DFT results

Cs2FeVSe4 (space group P4222)
functional: r2SCAN+rVV10
remark: the magnetic order is undecided
largest site-resolved magnetic moment: 3.25 μB
magnetization: 0.00 T
energetic preference for ferromagnetism over the lowest-lying alternative ordering: -1 meV per magnetic atom

palladium gallium oxide PdGa2O3 (space group C2/m, no. 12)
functional: DFT (r2SCAN)
remark: the magnetic order is undecided
largest site-resolved magnetic moment: 0.50 μB
magnetization: 0.07 T
abs((N_↑ − N_↓)/(N_↑ + N_↓)) at E_F: 68 %
energetic preference for ferromagnetism over the lowest-lying alternative ordering: 0.0 meV per magnetic atom

manganese lead arsenide Mn11Pb2As6 (space group P-3m1, no. 164)
functional: DFT (r2SCAN)
largest site-resolved magnetic moment: 4.30 μB
magnetization: 0.00 T
abs((N_↑ − N_↓)/(N_↑ + N_↓)) at E_F: 0.00 %
energetic preference for ferromagnetism over the lowest-lying alternative ordering: -207 meV per magnetic atom

W3N5 (space group Cmcm)
functional: DFT (r2SCAN)
largest site-resolved magnetic moment: 0.44 μB
magnetization: 0.00 T
abs((N_↑ − N_↓)/(N_↑ + N_↓)) at E_F: 0.00 %
energetic preference for ferromagnetism over the lowest-lying alternative ordering: -11 meV per magnetic atom

V2SiO6 (space group P21/c, no. 14)
functional: r2SCAN+U
remark: the magnetic order is undecided
largest site-resolved magnetic moment: 1.36 μB
magnetization: 0.22 T
energetic preference for ferromagnetism over the lowest-lying alternative ordering: 1 meV per magnetic atom

Cu9Mg8Fe3Sb4O27 (space group Cm, no. 8)
functional: r2SCAN+U
remark: the magnetic order is undecided
largest site-resolved magnetic moment: 4.01 μB
magnetization: 0.10 T
energetic preference for ferromagnetism over the lowest-lying alternative ordering: -207 meV per magnetic atom

intermetallic Fe4Co3Ga (space group P4/mbm, no. 127)
functional: DFT (r2SCAN)
largest site-resolved magnetic moment: 2.96 μB
magnetization: 1.96 T
abs((N_↑ − N_↓)/(N_↑ + N_↓)) at E_F: 34 %
energetic preference for ferromagnetism over the lowest-lying alternative ordering: 156 meV per magnetic atom

Y6Co13Cu5 (space group P-3m1)
functional: DFT (r2SCAN)
remark: the magnetic order is undecided
largest site-resolved magnetic moment: 1.65 μB
magnetization: 0.52 T
abs((N_↑ − N_↓)/(N_↑ + N_↓)) at E_F: 24 %
energetic preference for ferromagnetism over the lowest-lying alternative ordering: 2 meV per magnetic atom

strontium copper oxide Sr2CuO3 (space group Immm, no. 71)
functional: DFT (r2SCAN)
largest site-resolved magnetic moment: 0.46 μB
magnetization: 0.00 T
energetic preference for ferromagnetism over the lowest-lying alternative ordering: -75 meV per magnetic atom
experiment: ordered moment 0.06 μB (for Cu)

cesium thallium iron oxide CsTl2Fe3O6 (space group P21, no. 4)
functional: r2SCAN+rVV10
largest site-resolved magnetic moment: 3.51 μB
magnetization: 0.00 T
energetic preference for ferromagnetism over the lowest-lying alternative ordering: -417 meV per magnetic atom

intermetallic ThMn2Ga2 (space group I4/mmm, no. 139)
functional: DFT (r2SCAN)
largest site-resolved magnetic moment: 3.71 μB
magnetization: 0.00 T
abs((N_↑ − N_↓)/(N_↑ + N_↓)) at E_F: 0.00 %
energetic preference for ferromagnetism over the lowest-lying alternative ordering: -161 meV per magnetic atom

Ti2NiGe2 (space group P21/m)
functional: DFT (r2SCAN)
remark: the magnetic order is undecided
largest site-resolved magnetic moment: 0.08 μB
magnetization: 0.02 T
abs((N_↑ − N_↓)/(N_↑ + N_↓)) at E_F: 24 %
energetic preference for ferromagnetism over the lowest-lying alternative ordering: 0.0 meV per magnetic atom

titanium oxide TiO (space group Pm-3m, no. 221)
functional: DFT (r2SCAN)
largest site-resolved magnetic moment: 0.22 μB
magnetization: 0.21 T
abs((N_↑ − N_↓)/(N_↑ + N_↓)) at E_F: 14 %
energetic preference for ferromagnetism over the lowest-lying alternative ordering: 7.4 meV per magnetic atom

VCu2Zn (space group Pmma)
functional: DFT (r2SCAN)
largest site-resolved magnetic moment: 0.56 μB
magnetization: 0.00 T
abs((N_↑ − N_↓)/(N_↑ + N_↓)) at E_F: 0.00 %

NiIn2O5 (space group P21/c)
functional: r2SCAN+U
largest site-resolved magnetic moment: 1.09 μB
magnetization: 0.00 T
energetic preference for ferromagnetism over the lowest-lying alternative ordering: -76 meV per magnetic atom

Sc3FeCo2 (space group P4/mmm)
functional: DFT (r2SCAN)
largest site-resolved magnetic moment: 2.79 μB
energetic preference for ferromagnetism over the lowest-lying alternative ordering: 5 meV per magnetic atom

ruthenium telluride Ru3Te5 (space group Cm, no. 8)
functional: r2SCAN+rVV10
largest site-resolved magnetic moment: 0.38 μB
magnetization: 0.00 T
abs((N_↑ − N_↓)/(N_↑ + N_↓)) at E_F: 16 %

intermetallic FeBe3 (space group Pm-3m, no. 221)
functional: DFT (r2SCAN)
largest site-resolved magnetic moment: 1.85 μB
magnetization: 0.59 T
abs((N_↑ − N_↓)/(N_↑ + N_↓)) at E_F: 57 %
energetic preference for ferromagnetism over the lowest-lying alternative ordering: 184 meV per magnetic atom

intermetallic ZrCo2Ag (space group Pmma, no. 51)
functional: DFT (r2SCAN)
largest site-resolved magnetic moment: 1.80 μB
magnetization: 0.00 T
abs((N_↑ − N_↓)/(N_↑ + N_↓)) at E_F: 0.00 %
energetic preference for ferromagnetism over the lowest-lying alternative ordering: -15 meV per magnetic atom

calcium vanadium oxide Ca4VO5 (space group C2/m, no. 12)
functional: DFT (r2SCAN)
largest site-resolved magnetic moment: 2.22 μB
magnetization: 0.00 T
energetic preference for ferromagnetism over the lowest-lying alternative ordering: -72 meV per magnetic atom

lanthanum gadolinium oxide La2GdO4 (space group P-3m1, no. 164)
functional: DFT (r2SCAN)
largest site-resolved magnetic moment: 6.90 μB
magnetization: 0.00 T
energetic preference for ferromagnetism over the lowest-lying alternative ordering: -33 meV per magnetic atom

MnFe6In3GaTiO18 (space group Pnn2, no. 34)
functional: r2SCAN+U
largest site-resolved magnetic moment: 4.22 μB
magnetization: 0.17 T
energetic preference for ferromagnetism over the lowest-lying alternative ordering: -200 meV per magnetic atom

thorium iron boride ThFe2B2 (space group Fddd, no. 70)
functional: DFT (r2SCAN)
remark: the magnetic order is undecided
largest site-resolved magnetic moment: 0.39 μB
magnetization: 0.00 T
abs((N_↑ − N_↓)/(N_↑ + N_↓)) at E_F: 0.00 %
energetic preference for ferromagnetism over the lowest-lying alternative ordering: -1 meV per magnetic atom

Cr4SeS5 (space group P1, no. 1)
functional: r2SCAN+rVV10
remark: the magnetic order is undecided
largest site-resolved magnetic moment: 2.65 μB
magnetization: 0.00 T
energetic preference for ferromagnetism over the lowest-lying alternative ordering: -22 meV per magnetic atom